Calculated properties

r²SCAN gives an O atom (bonded to 4 In and 1 Zn at 2.12 to 2.41 Å) in amorphous ternary oxide containing indium and zinc in a mole ratio of 5 to 1 (pristine, quenched model 1) (remark: such values missed their lab check; a learned potential made the glass; the sign means little, as η is near 1) a C_Q(¹⁷O) of -1.27 MHz and a quadrupole asymmetry parameter η of 0.94.
HSE06 on r²SCAN geometries gives an O atom (bonded to 3 In and 1 Ga; 3.78 Å from the defect) at an O vacancy (charge +2; the missing O was bonded to 3 In; nearest metals In at 2.3 Å, In at 2.4 Å, In at 2.5 Å, In at 2.8 Å and Ga at 3.7 Å) in amorphous In-Ga oxide (In:Ga = 3:1) (remark: such values missed their lab check; a learned potential made the glass) a C_Q(¹⁷O) of 1.53 MHz.
LAK on r²SCAN geometries predicts that an O atom (bonded to 4 Zn; 3.96 Å from the defect) at interstitial H (charge +1; as a hydroxyl; nearest metals Zn at 2.2 Å, Zn at 2.6 Å, In at 2.6 Å, In at 2.7 Å and In at 2.8 Å) in amorphous In-Ga-Zn oxide (In:Ga:Zn = 4:2:3) (remark: such values missed their lab check; a learned potential made the glass) has a C_Q(¹⁷O) of -1.79 MHz.
r²SCAN with semicore states gives an O atom (bonded to 3 In and 1 Zn at 2.10 to 2.14 Å) in amorphous In-Ga-Zn oxide (In:Ga:Zn = 5:1:3) (defect-free, quenched sample 4) (remark: such values missed their lab check; a learned potential made the glass) a C_Q(¹⁷O) of -2.92 MHz.
r²SCAN predicts that an O atom (bonded to 1 Ga and 2 Zn; to 1 Ga and 3 Zn without the defect; 2.46 Å from the defect) at an O vacancy (charge 0; the missing O was bonded to 1 In and 2 Ga; nearest metals Ga at 1.7 Å, In at 2.0 Å, Ga at 2.1 Å, Ga at 3.0 Å and Zn at 3.3 Å) in amorphous InGaZnO₄ cooled from the melt at 270 K/ps (remark: such values missed their lab check; a learned potential made the glass; the sign means little, as η is near 1) has a C_Q(¹⁷O) of 4.10 MHz and a quadrupole asymmetry parameter η of 0.91.
LAK on r²SCAN geometries predicts that an O atom (bonded to 2 In and 2 Zn; 3.00 Å from the defect) at an O vacancy (charge +2; the missing O was bonded to 3 In and 2 Zn; nearest metals Zn at 2.2 Å, In at 2.4 Å, In at 2.4 Å, Zn at 2.4 Å and In at 2.6 Å) in amorphous ternary oxide containing indium and zinc in a mole ratio of 1 to 2 (remark: such values missed their lab check; a learned potential made the glass) has a C_Q(¹⁷O) of 1.39 MHz.
HSE06 on r²SCAN geometries predicts that an O atom (bonded to 1 Ga and 2 Zn at 1.92 to 1.94 Å) in amorphous ternary oxide containing gallium and zinc in a mole ratio of 1 to 2 (pristine, quenched model 2) (remark: such values missed their lab check; a learned potential made the glass) has a C_Q(¹⁷O) of 5.18 MHz.
HSE06 on r²SCAN geometries predicts that an O atom (bonded to 3 In and 1 Zn at 1.97 to 2.36 Å) in amorphous phase of In-Ga-Zn-O with 10:1:1 cation stoichiometry (pristine, quenched model 4) (remark: such values missed their lab check; a learned potential made the glass; the sign means little, as η is near 1) has a C_Q(¹⁷O) of 1.27 MHz.
LAK on r²SCAN geometries predicts that an O atom (bonded to 1 In and 2 Ga; 3.97 Å from the defect) at an O vacancy (charge +2; the missing O was bonded to 2 In, 1 Ga and 1 Zn; nearest metals In at 2.1 Å, Ga at 2.2 Å, Zn at 2.5 Å, Zn at 3.6 Å and In at 3.6 Å) in amorphous phase of In-Ga-Zn-O with 1:3:2 cation stoichiometry (remark: such values missed their lab check; a learned potential made the glass) has a C_Q(¹⁷O) of 5.53 MHz.
LAK on r²SCAN geometries gives an O atom (bonded to 3 Ga; 3.43 Å from the defect) at an O vacancy (charge 0; the missing O was bonded to 1 In and 3 Ga; nearest metals In at 1.8 Å, Ga at 2.0 Å, Ga at 2.3 Å, Ga at 2.3 Å and Zn at 3.5 Å) in amorphous phase of In-Ga-Zn-O with 2:3:1 cation stoichiometry (remark: such values missed their lab check; a learned potential made the glass) a C_Q(¹⁷O) of 5.09 MHz.
LAK on r²SCAN geometries gives an O atom (bonded to 4 In; 2.80 Å from the defect) at an O vacancy holding two H (charge +2; as one H on metal and a hydroxyl; the missing O was bonded to 4 In; nearest metals In at 2.1 Å, In at 2.2 Å, In at 2.3 Å, In at 2.7 Å and In at 3.6 Å) in amorphous phase of In-Ga-Zn-O with 4:1:1 cation stoichiometry (remark: such values missed their lab check; a learned potential made the glass; includes a lasting rearrangement of the glass; the sign means little, as η is near 1) a C_Q(¹⁷O) of 3.70 MHz.
HSE06 on r²SCAN geometries predicts that an O atom (bonded to 2 In and 1 Zn; 2.40 Å from the defect) at interstitial H (charge -1; as H on metal; nearest metals In at 2.0 Å, In at 2.0 Å, Zn at 2.8 Å, In at 2.9 Å and In at 3.8 Å) in amorphous In-Zn oxide (In:Zn = 1:1) (remark: such values missed their lab check; a learned potential made the glass; usually not the lowest form at this charge) has a C_Q(¹⁷O) of 6.68 MHz.
HSE06 on r²SCAN geometries gives an O atom (bonded to 1 In, 2 Ga and 1 Zn at 1.87 to 2.43 Å) in amorphous phase of In-Ga-Zn-O with 2:2:1 cation stoichiometry (pristine, quenched model 6) (remark: such values missed their lab check; a learned potential made the glass; the sign means little, as η is near 1) a C_Q(¹⁷O) of -3.46 MHz.
HSE06 on r²SCAN geometries predicts that an O atom (bonded to 1 In, 1 Ga and 1 Zn; 2.68 Å from the defect) at interstitial H (charge -1; as H on metal; nearest metals In at 1.8 Å, In at 2.0 Å, In at 3.0 Å, Ga at 3.0 Å and Zn at 3.2 Å) in amorphous phase of In-Ga-Zn-O with 2:1:2 cation stoichiometry (remark: such values missed their lab check; a learned potential made the glass; usually not the lowest form at this charge) has a C_Q(¹⁷O) of -5.76 MHz.
HSE06 on r²SCAN geometries predicts that an O atom (bonded to 1 In and 2 Ga; 2.71 Å from the defect) at an O vacancy (charge 0; the missing O was bonded to 2 In and 2 Ga; nearest metals Ga at 1.5 Å, In at 1.9 Å, In at 2.3 Å, Ga at 2.5 Å and Ga at 3.4 Å) in amorphous ternary oxide containing indium and gallium in a mole ratio of 1 to 2 (remark: such values missed their lab check; a learned potential made the glass) has a C_Q(¹⁷O) of 6.03 MHz.
LAK on r²SCAN geometries predicts that an O atom (bonded to 1 Ga and 2 Zn; 3.48 Å from the defect) at an O vacancy (charge +2; the missing O was bonded to 1 Ga and 3 Zn; nearest metals Zn at 2.1 Å, Ga at 2.3 Å, Zn at 2.5 Å, Zn at 2.6 Å and Zn at 3.1 Å) in amorphous phase of In-Ga-Zn-O with 1:3:6 cation stoichiometry (remark: such values missed their lab check; a learned potential made the glass; includes a lasting rearrangement of the glass) has a C_Q(¹⁷O) of 5.08 MHz.